Simulation summary

ScAsO3 (R3m) by r²SCAN → vibrational free energy (50 K) 67 meV/atom, vibrational free energy (100 K) 65 meV/atom, vibrational free energy (200 K) 56 meV/atom, vibrational free energy (298 K) 39 meV/atom, vibrational free energy (600 K) -49 meV/atom, vibrational free energy (1000 K) -220 meV/atom
Sr2Mn3Sb2O2 (I4/mmm) by r²SCAN → mean on site force constant (Sr) 83 N/m, mean on site force constant (Mn) 106 N/m, mean on site force constant (Sb) 122 N/m, mean on site force constant (O) 87 N/m
AgIrAsO6 (P-31c) by r²SCAN (remark: without LO-TO splitting) → highest zone-center phonon frequency 690 cm⁻¹
FePSe (P21/c), calculated at 300 K by r²SCAN → lattice thermal conductivity within one 100 nm grain (a) 15 W/(m K), lattice thermal conductivity within one 100 nm grain (b) 18 W/(m K), lattice thermal conductivity within one 100 nm grain (c) 17 W/(m K)